Computed values

Q: What does r2SCAN meta-GGA give for the (001) face of V₂Ru intermetallic (I4/mmm) (outermost layer half a layer of Ru, subsurface V)?
A: The outer atoms move out from slab middle (Ru) is -0.27 Å.

Q: What does r2SCAN meta-GGA give for the (0001) face of hafnium zirconium nitride (Hf₃ZrN₄) (P6₃/mmc) (outermost layer half a layer of Hf, subsurface N)?
A: The outer atoms move out from slab middle (Hf) is -0.19 Å.